At the GGA-PBEsol level, Pb₇Si (lead silicide) (space group P4̄m2) shows a mean atomic volume of 38 Å³/atom. At the r2SCAN+rVV10 level, CrCo₂ intermetallic (space group Cmcm) (under biaxial strain of -2% in the (001) plane) shows a mean atomic volume of 10 Å³/atom. According to r²SCAN, YPt2B2C (space group I4/mmm) (-2% uniaxial strain along [001]) has an average strain perpendicular to the loading direction of 0.583 %. At the GGA-PBEsol level, RuCo2Ni2Al5 (space group R3m) shows a net magnetic moment μ of 0.1 μ_B/atom. At the r²SCAN level, VNi7 (space group I4/mmm) shows a calculated band gap Eg of 0.0 eV. According to r²SCAN, LaNiO₆Br (space group P312) (remark: not the ground state; doubtful: two programs disagree under PBEsol) has a calculated band gap Eg of 1.0 eV. According to optB88-vdW, WGe₂ (tungsten digermanide) (space group I4/mmm) (under biaxial strain of +3.6% in the (001) plane) has an electronic DOS in a window of about ±0.2 eV centered on the Fermi energy of 0.332 states/eV per atom, a ⟨vF⟩ of 3.804 10⁵ m/s, an elastic strain energy of 41.16 meV per atom and an average of the two in-plane principal stresses (tension taken as positive) of 10.66 GPa. According to BLYP, MgZrN₂ (magnesium zirconium nitride) (space group P3m1) has an electron effective mass of 0.88 m₀. According to r2SCAN+rVV10, Co₂Ga₂Se₅ (cobalt gallium selenide) (space group P3̄m1) has a mean atomic volume of 20 Å³/atom. According to r2SCAN+rVV10, CaPtGe2 (space group R-3m) (on the lattice of BaPtGe2) has an electronic DOS in a window of about ±0.2 eV centered on the Fermi energy of 0.309 states/eV per atom and a ⟨vF⟩ of 7.444 10⁵ m/s. According to r²SCAN, Mg₃Cu₄Ga intermetallic (space group I4/mmm) has a K0 of 87 GPa. At the EAM (force field) level, ZrTaCoNi₃ intermetallic (space group Cc) shows a G_Hill of 67.57 GPa, a Hill-averaged Young's modulus of 177.9 GPa, a maximum zone-centre vibrational frequency of the computational cell of 397.8 cm⁻¹, a relative energy vs. R3m ordering of -0.057 meV per atom, a νH of 0.317 and an aggregate compressional wave velocity VP of 4.853 km s⁻¹. According to OFR2, KTmO₂ (potassium thulium oxide) (space group R3̄m) has an electronic DOS in a window of about ±0.2 eV centered on the Fermi energy of 1.682 states/eV per atom, a ⟨vF⟩ of 0.325 10⁵ m/s, an electron spin polarization in an energy window around EF of -100 % and a maximum atom-resolved spin moment of 1.804 μB. According to LDA, C₂H₈ClN₅O (space group P1̄) has a harmonic mean of the directional hole effective masses of 3.639 m₀. According to GGA-PBEsol, InAl₂As₃ (indium aluminum arsenide) (space group Cm) (Cm site ordering) has a harmonic mean of the directional hole effective masses of 0.162 m₀, an optical transition energy (median) of 3.948 eV and a relative energy vs. Cc ordering of 8.150 meV per atom. According to SCAN, Rb₂Cu₂STe (space group Amm2) has an E_form of -0.8 eV atom⁻¹. According to PBEsol+D3, Rb₂CaF₂I₂ (space group I4/mmm) has a calculated minimum direct energy gap of 4.105 eV. According to GGA-PBEsol, HfCdGa₂ intermetallic (space group P4/mmm) has an E_form of -0.3 eV atom⁻¹. According to PBEsol+DMFT, Re₁₃Fe₃ intermetallic (space group Amm2) has a maximum long-time d-shell magnetic moment in the paramagnetic phase of 0.695 μB, a largest instantaneous d-shell moment m_inst of 1.929 μB and a quasiparticle mass renormalisation of 1.348. At the HSE06 level, MgYAu₂ intermetallic (space group P6₃/mmc) shows an E_form of -0.8 eV atom⁻¹. At the PET-OMat-S (machine-learned potential) level, ordered Mo₀.₅W₀.₅N (space group P6̄m2) (at 10 GPa) shows a mean atomic volume of 10 Å³/atom. At the GGA-PBEsol level, HfPtIn₅ intermetallic (space group P4/mmm) shows a calculated band gap Eg of 0.0 eV. According to LDA, InNaO (space group Pmmm) (at 2.5 GPa) has a mean atomic volume of 15 Å³/atom. At the PBEsol+DMFT level, Fe₂Ir₄Ni₃ intermetallic (space group C2/m) (remark: not the ground state) shows a maximum long-time d-shell magnetic moment in the paramagnetic phase of 1.819 μB and a largest instantaneous d-shell moment m_inst of 2.350 μB.